Within detailed balance with unit sticking on optB88-vdW//rev-vdW-DF2, Mo(110) with adsorbed SiF3CH3 (remark: the same calculation in rev-vdW-DF2 missed its lab check on binding energies) is found to have a log₁₀ of the desorption rate coefficient in s⁻¹ at 200 °C of 11.6, a log₁₀ of the desorption rate coefficient in s⁻¹ at 300 °C of 12.1 and a log₁₀ of the desorption rate coefficient in s⁻¹ at 400 °C of 12.5.
the gas-phase reaction HN(CH3)2 + cyclo[OSiH2OSiH2OSiH2] → CH3N(CH3)SiH2OSiH2OSiH2OH (second reactant: a molecular model of a siloxane ring of three Si; surface modeled: silica) was studied in ωB97X-D3(BJ), where its interatomic distance of the former H–N bond in the product equals 1.84 angstrom, its residual H···N Mayer bond order in the product after cleavage of that bond equals 0.07, its r_H–O (new bond, product geometry) equals 0.99 angstrom, its product Mayer bond order for the newly created H–O bond equals 0.88, its r_Si–N (new bond, product geometry) equals 1.74 angstrom and its product Mayer bond order for the newly created Si–N bond equals 1.02.
Within r2SCAN on HSE06 geometries, the V_Ga-V_P complex in Ga1 P1 (charge -1, spin 1/2, about Cs symmetry, nucleus: Ga with 3 P at 2.33 to 2.34 Å, with the most spin, mean of 2 alike) (remark: this charge is never the stable one; the isotropic part lacks core polarization; in a test radical the isotropic part was over 25% off the all-electron value) is found to have an isotropic hyperfine parameter a(⁶⁹Ga) of 247 MHz and a ⁶⁹Ga anisotropic hyperfine parameter b (A∥ = a + 2b) of 45.8 MHz.
A Zn atom (bonded to 4 O; 3.35 Å from the defect) at interstitial H (charge -1; as H on metal; nearest metals Zn at 1.6 Å, Ga at 2.4 Å, Ga at 2.6 Å, Zn at 3.3 Å and Zn at 3.4 Å) in non-crystalline InGaZnO4 formed by cooling at 270 kelvin per picosecond was studied in r2SCAN (remark: not checked against measurements; a learned potential made the glass; usually not the lowest form at this charge; includes a lasting rearrangement of the glass; without the cell's charged background, about 0.2 eV higher per unit of positive charge; with the core hole its sign may differ), where its initial-state ΔBE(Zn 1s) vs. the Zn mean in the defect-free film equals 0.19 eV and its initial-state chemical shift of the Zn 1s XPS binding energy from the same atom's defect-free value equals 0.17 eV.
Within PBEsol ΔSCF on HSE06 geometries, a Si atom (bonded to 3 O at 1.64 to 1.73 Å and 1 Al at 2.43 Å; 3.1 Å from the defect's centre; 0.4 Å into the amorphous Al2O3 from the interface) at an O vacancy with added H (charge -1; 1.2 Å into the amorphous Al2O3 from the interface) in a stack of a-Al2O3-coated a-SiO2 (remark: atoms' shifts narrowly missed their lab check; one small model of the interface; atoms move off their sites; the frozen core made Si's shifts 12% too large in test molecules; includes this model's interface dipole) is found to have a Si 2p CLS vs. mean BE inside defect-free a-SiO2 of -2.45 eV, a Si 2p initial-state shift with respect to the average binding energy in the interior of the amorphous SiO2 without the defect of -1.80 eV and a final-state contribution to the Si 2p core-level shift relative to the mean line inside defect-free amorphous SiO2 of -0.65 eV.
the gas-phase protolysis HfI4 + CH3OH → Hf(CH3O)I3 + HI was studied in ωB97X-D3(BJ), where its R_Hf–I (reacting bond in reactant 1) equals 2.64 angstrom, its MBO(Hf–I) for the reacting bond in the first reactant equals 1.26, its Hf partial charge in the first reactant (Hirshfeld scheme) equals 0.39 e, its H–O bond length (reacting bond, second reactant) equals 0.96 angstrom and its H–O Mayer bond order in the second reactant (reacting bond) equals 0.98.
Within scalar-relativistic MP2, an isolated pair of neutral Y and Lu atoms (lowest electronic state found, head-on collision, by centre-of-mass energy) (remark: not checked against measurements; far from CCSD(T), as second order isn't enough) is found to have a minimum approach distance at an energy of 3 eV of 1.936 angstrom and a minimum approach distance at an energy of 10 eV of 1.703 angstrom.
Within HSE06-D3(BJ)//r2SCAN+rVV10, an inhibitor layer of pivalic acid (bound by tBuCOOH + NH2* → C5H9O2* + NH3) on non-crystalline Si3N4 with 4.3 surface NH2 and 4.3 surface NH per square nanometer (supercell area of 1.16 nm²) (remark: r2SCAN+rVV10 missed its lab check on layers' densities and losses; one patch of a glass that a learned potential made; the slab has a lower form) is found to have a full-layer coverage, until sites run out or further molecules gain over 0.6 eV less than the first of 2.6 molecules per nm².
Ru_Au in Au was studied in r2SCAN, where its solute local moment equals 1.8 μB and its defect-induced change in total magnetic moment equals 1.8 μB.
Within harmonic transition-state theory on RPBE//rev-vdW-DF2, C2H5(a) → CH3(a) + CH2(a), IrAl(110), Al/Ir termination is found to have a log10 of the forward rate coefficient in s⁻¹ at 200 °C of -5.1, a log10 of the forward rate coefficient in s⁻¹ at 300 °C of -2.0, a log10 of the forward rate coefficient in s⁻¹ at 400 °C of 0.1 and a log10 k_b (s⁻¹ per site, unit coverages) at 300 °C of 1.1.
InAs (F-43m) with C replacing 3.12% of the In atoms (5.6×10²⁰ cm⁻³) (periodic dopant array, charge state q = 0, cell fixed to the undoped r2SCAN+rVV10 lattice, no SOC) was studied in HSE06 on r2SCAN geometries (remark: not checked against measurements; its carriers are neither clearly free nor bound; the conduction band edge is ill-defined), where its change in energy on doping of the lowest level arising from the conduction band edge splitting equals -0.459 eV, its unfolded spectral weight of the lowest component of the split conduction band minimum equals 69 %, its doping-induced shift of the second-lowest level of the split conduction band edge equals 0.721 eV and its spectral weight of the second-lowest level formed by splitting of the conduction band edge E_c equals 24 %.
Within HSE06 on r2SCAN geometries, an O atom (bonded to 1 Ga and 2 Zn; 2.80 Å from the defect) at interstitial H (charge -1; as H on metal; nearest metals Zn at 1.7 Å, Zn at 1.8 Å, Zn at 2.6 Å, Zn at 3.3 Å and Zn at 3.3 Å) in amorphous ternary oxide containing gallium and zinc in a mole ratio of 1 to 5 (remark: such values missed their lab check; a learned potential made the glass; usually not the lowest form at this charge) is found to have an electric quadrupole coupling constant C_Q of the O-17 nucleus of 4.43 MHz.
Within ωB97M-V/C-PCM//B3LYP-D4 with no outer waters, the aqueous equilibrium [Zn(H2O)6]²⁺ + C7H6N2 ⇌ [Zn(C7H6N2)(H2O)5]²⁺ + H2O (ligand, in any protonation state: benzimidazole) (remark: the same calculation in ωB97M-V/SMD missed its lab check) is found to have a common logarithm of the equilibrium binding constant at 25 °C of 2.7.
Within PBEsol, polar orthorhombic Hf0.5Zr0.5O2 doped with 6.25% Al (cation-site basis) with both compensating (1.56%) and uncompensated (3.12%) vacancies on the O sites (relaxed lattice parameters and positions (zero stress), one Hf15Zr15Al2O61 SQS, no configurational averaging) (remark: not checked against measurements; uncertain, as one strain is very soft) is found to have a B_H of 200 GPa and a polycrystalline shear modulus in the Hill approximation of 92 GPa.
Ru_Al in Al3 Ru2 (I4/mmm) (Al (2a) site) was studied in r2SCAN, where its ΔV_rel, 245-site supercell equals 2.0 Å^3, its d_min(defect–Ru) equals 2.65 angstrom, its Bader charge of the Ru defect atom equals -0.02 e and its m_loc(Ru defect), sign relative to the total moment of the cell equals 1.48 μB.
Ti_Si in Si2 Ti1 (Cmcm) (site symmetry m2m, multiplicity 4, lowest of such forms found) was studied in RPBE + dilute-defect thermodynamics (remark: not checked against measurements), where its E_f^eff (300 °C, stoichiometric) equals 2.12 eV, its Arrhenius formation energy at 300 °C in Si-rich material (0.2 at.% excess Si) equals 3.33 eV and its Arrhenius formation energy at 300 °C in Ti-rich material (0.2 at.% excess Ti) equals -0.17 eV.
Within ωB97X-D3(BJ), gaseous MoCp(CO)2⁺ (triplet, cation of: dicarbonyl(cyclopentadienyl)molybdenum) (remark: a ground state's spin is unsure) is found to have an E_ZPE of 2.767 eV.
Within r2SCAN-D4/SMD//B3LYP-D4 with 12 explicit outer waters, the formation of [TiF4(H2O)2] and H2O from [TiF3(OH)(H2O)2] and HF in aqueous solution (remark: not checked against measurements, and ωB97M-V/SMD's mean absolute error on binding constants is 1.8 log units) is found to have a log K at 25 °C of 3.9.
the gas-phase dissociative ionization e⁻ + Rh(NMe2)2 → Rh(NMe2)⁺ + NMe2 + 2 e⁻ was studied in PBE0-D3(BJ)//ωB97X-D3(BJ) (remark: not checked against measurements; a ground state's spin is unsure), where its minimum energy thermochemically required for the reaction at 0 K equals 9.27 eV.
Within rev-vdW-DF2//r2SCAN+rVV10, HfCl4 adsorbed on a full inhibitor layer of trimethoxy(propyl)silane (bound by Si(nPr)(OMe)3 → SiC5H13O2* + CH3O*; 1.7 per nm²) on bare TiN(100) slab (supercell area of 1.78 nm²) (remark: not checked against measurements; its electronic state is in doubt) is found to have an adsorption energy for molecular (undissociated) adsorption, negative if favourable of -0.47 eV.
the gas-phase oxidative addition Rh(acac) + CH4 → RhH(acac)(CH3) (acac: acetylacetonate) was studied in ωB97X-D3(BJ) (remark: a ground state's spin is unsure), where its entropy change from separated reactants to the triplet-path TS at 298 K and 1 bar equals -135.9 J/(mol K) and its ΔZPVE from separated reactants to the transition state on the triplet PES equals -5.4 kJ/mol.
Within RPBE on rescaled rev-vdW-DF2 geometries, Si-terminated IrSi(011) with one Si atom in the surface plane replaced by Pt (b < a < c setting) (remark: the same calculation in rev-vdW-DF2 missed its lab check on pure metals) is found to have a substitutional formation energy E_form (Pt supplied by solid platinum, Si removed to solid silicon) of 1.84 eV.
Within harmonic transition-state theory on rev-vdW-DF2, the reaction COH* → OH* + C* on Si-terminated Mo3Si(110) (remark: this method missed its lab check on barriers) is found to have a log10 of the forward rate coefficient in s⁻¹ at 200 °C of 4.2, a log10 of the forward rate coefficient in s⁻¹ at 300 °C of 5.6, a log10 of the forward rate coefficient in s⁻¹ at 400 °C of 6.6 and a log10 k_b (s⁻¹ per site, unit coverages) at 300 °C of 1.4.
MoOBr4* → MoOBr3* + Br* on the Si-terminated tetragonal MoSi2(112) surface was studied in harmonic transition-state theory on optB88-vdW//rev-vdW-DF2 (remark: the same calculation in rev-vdW-DF2 missed its lab check on barriers; the surface itself rearranges; further bonds break past the saddle), where its log10 of the forward rate coefficient in s⁻¹ at 200 °C equals 10.5, its log10 of the forward rate coefficient in s⁻¹ at 300 °C equals 10.9 and its log10 of the forward rate coefficient in s⁻¹ at 400 °C equals 11.2.